Within r2SCAN+rVV10, tetrakis(dimethylamido)hafnium adsorbed on TiN(111) with NH adsorbed at full coverage in the would-be N positions of the next layer (0.93 nm² cell) is found to have a shift in the slab cell's dipole moment caused by adsorption (positive end towards vacuum counted as positive) of -0.02 e Å, a work function change upon adsorption of 0.04 eV, a zero-point correction to the adsorption energy, ΔE_ZPE of 0.04 eV and an entropy change on adsorption (harmonic approximation, 250 °C, 1 bar) of -226 J/(mol K).

wurtzite Al0.67Sc0.33N doped with 2.08% Y on the cation sites (stress-free, one quasi-random Al31Sc16YN48 cell, uniform polarization reversal through the layered hexagonal structure) was studied in r2SCAN+rVV10, where its cell volume per cation at the saddle point equals 22.29 Å³, its c/a ratio at the saddle point equals 1.292 and its calculated E_gap (at the transition state) equals 1.95 eV.

An O atom (bonded to 3 In and 1 Ga at 1.87 to 2.32 Å) in non-crystalline In-Ga oxide of metal composition In:Ga = 3:1 (defect-free, quenched sample 4) was studied in LAK on r2SCAN geometries (remark: such values missed their lab check; a learned potential made the glass), where its ¹⁷O NMR quadrupolar coupling parameter C_Q equals 2.09 MHz.

Within HSE06, Co_Ti in tetragonal BTO (remark: the perfect host is probably unstable at 0 K; this method missed its lab check) is found to have a highest stable charge q of 3 e.

the reaction Mo(PhEt)2* + O* → Mo(cyclo[C(CHCH3)CHCHCHCHCH])(PhEt)* + OH* on Mo(110) precovered with 4.6 O per nm² (1.75 nm² cell, PhEt: ethylbenzene) was studied in RPBE//rev-vdW-DF2, where its E_a relative to separately adsorbed reactants equals 1.77 eV.

In-site Ge with added H close to the a-HfO2/a-In2O3 interface (3.1 Å into the amorphous In2O3 from interface 1) was studied in HSE06 (remark: one site in one model; shallow levels aren't counted), where its equilibrium trap charge state with E_F at E_v of a-In2O3 equals 4 e and its thermodynamically stable charge state for E_F at the a-In2O3 CBM equals 2 e.

Within LDA on r2SCAN geometries, the antiphase boundary with (110) as its boundary plane in zinc telluride (F-43m) (after sliding sideways from the ideal structure, under 2% compressive biaxial strain in the plane) (remark: not checked against measurements) is found to have a planar fault energy of 1167 mJ/m².

Within harmonic transition-state theory on rev-vdW-DF2, the reaction Al(C2H5)Cl2* → Al(C2H5)Cl* + Cl* on Al/Ir-terminated IrAl(110) (remark: this method missed its lab check on barriers) is found to have a lg(k_fwd/s⁻¹) at 200 °C of 9.7, a lg(k_fwd/s⁻¹) at 300 °C of 10.2, a lg(k_fwd/s⁻¹) at 400 °C of 10.7, a log10 of the reverse rate coefficient in s⁻¹ per surface site at 300 °C, for unit coverages of the reacting species of 10.3 and a base-10 logarithm of the reactive sticking coefficient at 300 °C of 0.0.

Within LAK on r2SCAN geometries, a Zn atom (bonded to 4 O; 3.51 Å from the defect) at interstitial H (charge -1; as H on metal; nearest metals Zn at 1.7 Å, In at 1.9 Å, Ga at 2.9 Å, In at 3.1 Å and Ga at 3.5 Å) in amorphous InGaZnO4 generated with a cooling rate of 270 K/ps (remark: such values missed their lab check; a learned potential made the glass; usually not the lowest form at this charge; includes a lasting rearrangement of the glass) is found to have a nuclear quadrupole coupling constant C_Q of ⁶⁷Zn of 19.6 MHz.

Within r2SCAN, interstitial F next to interstitial H in wurtzite GaN (P63mc) (charge 0) (remark: such values missed their lab check, which had only other elements) is found to have a Ga 2p binding energy shift relative to defect-free bulk in the initial-state approximation (single atom 1.8 Å from the defect centre) of 0.60 eV, an initial-state Ga 2p BE shift vs. the perfect crystal (avg. of 2 atoms, 2.3 Å from defect center) of 0.08 eV, an initial-state Ga 2p BE shift vs. the perfect crystal (avg. of 2 atoms, 2.9 Å from defect center) of -0.12 eV, a Ga 2p binding energy shift relative to defect-free bulk in the initial-state approximation (single atom 3.1 Å from the defect centre) of -0.02 eV, a Ga 2p binding energy shift relative to defect-free bulk in the initial-state approximation (single atom 3.4 Å from the defect centre) of -0.02 eV and a Ga 2p binding energy shift relative to defect-free bulk in the initial-state approximation (single atom 4.5 Å from the defect centre) of 0.24 eV.

gaseous PbMe⁻ (triplet, anion of: methyllead) was studied in ωB97X-D3(BJ), where its distance between the lead and carbon atoms equals 2.347 angstrom.

Pd_Co in cobalt monosilicide (P213) was studied in r2SCAN (remark: not checked against measurements), where its defect formation energy relative to the lowest-energy Pd site at the Co-rich limit where a native defect becomes spontaneous equals 0.27 eV, its defect formation energy relative to the lowest-energy Pd site at the Si-rich limit where a native defect becomes spontaneous equals 0.00 eV and its ΔE_f relative to the most stable Pd site (midpoint chemical potentials) equals 0.00 eV.

Within PBEsol, the band of the antisymmetric N-H stretch of weakly hydrogen-bonded NH2 bonded to Si (2 modes per cell) at the reacting site after the step N-H* + Hf(MeCp)2Me(OMe) → N-Hf(MeCp)2(OMe)* + CH4 on (0001)-oriented β-Si3N4 with 6.0 NH2 and 6.0 NH surface species per nm² (1.5 nm² cell) (remark: not checked against measurements; the product may have lower forms; rough, from few k-points) is found to have a per-cell infrared absorption intensity summed over x and y in the surface plane of 390 km/mol.

the Al(CH3)3 adsorbate on the Al3Sc(111) slab with mixed Al–Sc termination and a pre-existing Cl adlayer of 8.6 atoms/nm² (1.16 nm² cell) was studied in r2SCAN+rVV10//rev-vdW-DF2 (remark: the same calculation in rev-vdW-DF2 missed its lab check on clean surfaces; it binds differently on the clean surface), where its change in E_ads with respect to the pristine surface (positive = less strongly bound) equals 0.55 eV.

Te-substituted Pca2₁ Hf0.5Zr0.5O2, 3.12% of cation sites (stress-free, one quasi-random Zr16Hf15TeO64 cell) was studied in HSE06 (remark: not checked against measurements), where its arithmetic mean of the Voigt and Reuss bulk moduli equals 209 GPa and its VRH shear modulus equals 111 GPa.

Re-substituted 2H-MoS2 (P63/mmc, 12.5% of the Mo sublattice, 2.3×10²¹ dopants/cm³) (bulk layered crystal, periodic array of neutral dopants, at the undoped r2SCAN+rVV10 lattice, no spin-orbit coupling) was studied in TASK on r2SCAN+rVV10 geometries (remark: not checked against measurements), where its E_F − E_C (rigid-band approximation, undoped host at the same electron concentration) equals 0.135 eV and its density of states at the Fermi energy for a rigid-band model of the pristine host with equal electron density equals 1.9e+22 per eV per cm³.